Calculated properties

compound & system & theory & work function [eV] \\
\hline
LaCoPdP2 & (110) film, about 8 Å thick ({100} on the underlying tetragonal axes) & r2SCAN & 3.95 \\